DFT results

r2SCAN predicts that Mn3RhP2 in Pmc21 has a ρ × λ (worst axis) of 40.2 ×10⁻¹⁶ Ω m² and a spin polarisation of the current of 19 %.

r2SCAN gives Sc5MgCu4 in P4/mmm an absorptive part of the interband relative permittivity at 3 eV of 7.5 and an absorptive part of the interband relative permittivity at 5 eV of 7.1.

r2SCAN predicts that La7In in Fm-3m has an average La Bader charge of 0.22 e and an average In Bader charge of -1.54 e.

r2SCAN predicts that scheelite-type PrAsO4 has a bulk modulus B of 145 GPa.

r2SCAN+U shifted to the HSE06 gap predicts that Cs3U2SCl10 in I4/mmm has a RI (long-wavelength limit) of 2.05, an ion-clamped dielectric constant of 4.18, a n at 589 nm of 1.71, a long-wavelength refractive-index anisotropy of 0.785, a birefringence at 589 nm of 0.304 and a direct optical absorption onset E_onset at 1 μm⁻¹ of 1.14 eV.

r2SCAN shifted to the HSE06 gap+SOC gives Ba5Bi4 in Cmce a n (E ∥ a, λ = 589 nm) of 3.38, an index of refraction for b-polarized light (589 nm) of 3.33 and a n (E ∥ c, λ = 589 nm) of 3.12.

r2SCAN predicts that CaPtAgGa2 in P4/nmm has a Pt 5d orbital occupancy per atom of 9.1, an occupied Pt 5d band center relative to the Fermi level of -3.70 eV, an Ag 4d orbital occupancy per atom of 9.8, an occupied Ag 4d band center relative to the Fermi level of -5.20 eV, a Ga 4s orbital occupancy per atom of 1.4 and an occupied Ga 4s band center relative to the Fermi level of -6.59 eV.

r2SCAN predicts that body-centered cubic Sn has a reflectance at 450 nm of 90 %, a reflectance at 550 nm of 87 %, a reflectance at 633 nm of 86 % and a reflectance at 650 nm of 85 %.

r2SCAN+rVV10 shifted to the HSE06 gap gives FrAlSe2 in C2/c a RI (long-wavelength limit) of 2.04, an ion-clamped dielectric constant of 4.17, a n at 589 nm of 2.11, a long-wavelength refractive-index anisotropy of 0.075, a birefringence at 589 nm of 0.083 and a νd of 21.

HSE06 predicts that Rb2WBr4Cl2 in C2/m has a computed Eg^dir of 1.30 eV.

r2SCAN+rVV10 gives Pb6LaO7Cl in C2/m a band-gap shift per unit pressure of -42.0 meV/GPa, a computed ∂Eg/∂(ln V) of 1.14 eV, a computed rate of change of the minimum vertical gap with the natural logarithm of volume of 0.75 eV and a K of 27.2 GPa.

r2SCAN+rVV10 predicts that TlAtCl4 in Fddd has an average Tl Bader charge of 0.79 e, an average At Bader charge of 1.38 e and an average Cl Bader charge of -0.54 e.